Simulation summary

Cd3Hg3Se2Te4 (space group Cm), [010] axis strained uniaxially by +2.4% / HSE06 / calculated VBM–CBM gap 0.62 eV
Pb5CdS5Se (space group P3m1), [0001] axis strained uniaxially by -1% / HISS+SOC / calculated VBM–CBM gap 0.64 eV
In2Ga4AlP7 (space group Imm2) / HSE06 / calculated VBM–CBM gap 2.09 eV
LaHf2Al4 (space group I4/mmm), keeping the LaNb2Al4 lattice / optB88-vdW / calculated VBM–CBM gap 0.00 eV
Fr2Rb4I5Br (space group C2/m) / DD-RSH-CAM+SOC / calculated VBM–CBM gap 6.04 eV
MgTiIrAl (space group F-43m), +0.8% biaxial strain in the (001) plane / r2SCAN0 / calculated VBM–CBM gap 2.42 eV
In3AsS3 (space group Cm), [001] axis strained uniaxially by +3% / HSE06 / calculated VBM–CBM gap 0.96 eV
RuIr4 (space group R-3m) / HSE03 / calculated VBM–CBM gap 0.00 eV
TiMnPb (space group P63/mmc) / PBEsol+DMFT / calculated VBM–CBM gap 0.00 eV
ZrVInC (space group P-3m1) / LDA / calculated VBM–CBM gap 0.00 eV
C2HgN2S2 (space group C2/m), at 1 GPa / r2SCAN+D3(BJ) / calculated VBM–CBM gap 2.59 eV
CsZn4P3 (space group P4/mmm) / HSEsol / calculated VBM–CBM gap 0.80 eV